Simulation summary

Compound	Space group	Case	Theory	Remark	Result
alpha-Al2O3	R-3c	Ge on Al's site next to a vacancy of Al, charge 0, spin 1, about C1 symmetry, nucleus: Al with 6 O at 1.84 to 1.99 Å, 1.87 Å from the atom with the most spin, mean of 2 alike	r2SCAN on HSE06 geometries	the ground state is unsure	²⁷Al CQ -1.76 MHz; site spin magnetisation (Voronoi-cell integration) -0.005 electrons
β-Si₃N₄	-	H–Al defect pair (Hᵢ–Al_Si), charge -1, spin 1/2, about Cs symmetry, nucleus: Al with 4 N at 1.83 to 1.84 Å, part of the defect, 2.59 Å from the atom with the most spin	HSE	this charge is never the stable one	²⁷Al CQ 2.67 MHz; η 0.38; site spin magnetisation (Voronoi-cell integration) -0.002 electrons; atomic p spin population ρp (PAW sphere) -0.001 electrons
AlN	-	As substitutional on Al (As_Al), charge -3, spin 1/2, about C1 symmetry, nucleus: Al with 4 N at 1.84 to 1.92 Å, 2.73 Å from the atom with the most spin	r2SCAN on HSE06 geometries	this charge is never the stable one	²⁷Al CQ -5.60 MHz; site spin magnetisation (Voronoi-cell integration) 0.024 electrons